Simulation summary

compound	symmetry	case	functional	remark	result
Al6PAs5	P-4m2	-	DFT-PBEsol	-	C13 56.38 GPa; C33 110.5 GPa; C44 52.44 GPa; Poisson's ratio (Hill) 0.271; calculated Vickers hardness (empirical relation) 6.104 GPa; longitudinal sound velocity v_l (polycrystalline) 6.067 km s⁻¹
Ta2Mo	P-3m1	-	hybrid DFT (HSE06)	-	lowest zone-center optical phonon frequency (negative if imaginary) 113.0 cm⁻¹
TaRh7	Fm-3m	-	DFT (r2SCAN)	-	bulk resistivity at room temperature 11.5 micro-ohm cm
Lu2CuO4	Cmce	on the lattice of La2CuO4	DFT-PBEsol	-	density of states N(E) averaged over approximately E_F ± 0.4 eV 0.198 states/eV per atom
SnMgSSe	P-4m2	-	hybrid DFT (HSE06)	-	theoretical minimum vertical band gap 0.976 eV
rhombohedral Al4C3	-	applied [0001]–[11-20] shear of +3.6%	DFT-PBEsol	-	ε(0) 17.5
AlGa3P3As	R3m	-	hybrid DFT (HSE06)	-	theoretical band gap 2.17 eV
Ta2WAl9	Fmmm	-	optB88-vdW	-	V/N 15.7 A^3/atom
Zr2ZnAl	Cmmm	-	DFT-PBEsol	-	E_f -0.37 eV/atom
Y2RhAuAl4	Amm2	-	DFT (r2SCAN)	-	density of states N(E) averaged over approximately E_F ± 0.2 eV 0.386 states/eV per atom
PtIr2Cu3	P-6m2	in the PtNi2Cu3 lattice	DFT (r2SCAN)	-	lowest zone-center optical phonon frequency (negative if imaginary) 51.20 cm⁻¹
Pb2MgSSe2	Imm2	in the Pb2CdSSe2 lattice	WC	-	theoretical minimum vertical band gap 1.108 eV
WPt2Cu	P4/mmm	-	SG4	-	V/N 14.2 A^3/atom
RbCrS2	R3m	-	SCAN	-	highest spin magnetic moment among all atomic sites 3.027 Bohr magnetons
CaNiAgSi2	I-4m2	-	DFT (r2SCAN)	-	crystal density 5.125 g/cm³; mean nearest-neighbor separation 2.555 Å; cell length a 4.137 Å; c 9.949 Å; ⟨d_NN⟩ (Ag site, 4-fold coordination) 2.447 Å
LiBaN	Pnma	-	HSE12	-	theoretical band gap 1.58 eV
BeCuAgSnTe4	I-4	-	DFT-PBEsol	-	bulk modulus 52 GPa
Na2CdGeSe3S	Cm	-	DFT (r2SCAN)	-	V/N 23.7 A^3/atom
ordered Ga0.5Al0.5N	Pmmn	(100) in-plane biaxial strain of -3%	hybrid DFT (HSE06)	-	theoretical minimum vertical band gap 3.735 eV
SrCaAu2Zn2	P-3m1	-	BEEF-vdW	-	V/N 24.8 A^3/atom
SiH3Br	Cmc21	P = 1 GPa	r2SCAN+D3(BJ)	-	lowest zone-center optical phonon frequency (negative if imaginary) 46.37 cm⁻¹
YIn2AlN4	Pm	-	DFT-PBEsol	without LO-TO splitting	highest Γ-point phonon frequency 678 cm⁻¹
LiAgSe	Cmme	in the LiAgS lattice	hybrid DFT (HSE06)	-	theoretical minimum vertical band gap 3.177 eV
Cs2SrS2O8	R-3m	-	DFT-PBEsol	-	V/N 16.4 A^3/atom
Zn6S5O	Pm	-	DFT (r2SCAN)	-	cell length a 6.426 Å; unit-cell edge length b 3.723 Å; c 9.340 Å; crystal density 4.340 g/cm³; mean nearest-neighbor separation 2.210 Å; β (conventional cell) 103.2 °
RbKSe5	Cm	-	DFT (r2SCAN)	-	bulk modulus 19 GPa
ordered InP0.75Sb0.25	Amm2	-	DFT-PBEsol	-	bulk modulus 58 GPa
Fe5Ga	C2/m	under uniaxial strain of +2.4% in the [010] direction	PBEsol+SOC	-	density of states N(E) averaged over approximately E_F ± 0.2 eV 0.587 states/eV per atom; highest spin magnetic moment among all atomic sites 2.342 Bohr magnetons; magnitude of the largest atomic orbital magnetic moment 0.062 Bohr magnetons
ordered AlP0.25As0.75	R3m	P = 6 GPa	DFT (r2SCAN)	without LO-TO splitting	highest Γ-point phonon frequency 475 cm⁻¹
PtAu5	C2/m	P = 4 GPa	DFT (r2SCAN)	-	cell length a 9.499 Å; unit-cell edge length b 2.919 Å; c 7.985 Å; crystal density 19.52 g/cm³; mean nearest-neighbor separation 2.836 Å; shortest Pt–neighbor distance in the first coordination shell 2.826 Å
Ca6Si2O	Fm-3m	-	SevenNet-l3i5 (machine-learned potential)	-	longitudinal sound velocity v_l (polycrystalline) 5.815 km s⁻¹; polycrystalline transverse sound velocity 3.388 km s⁻¹; Debye temperature Θ_D from the average sound velocity 386.2 K
HfTaC2	Pmmn	-	DFT (r2SCAN)	-	bulk resistivity at room temperature 21.3 micro-ohm cm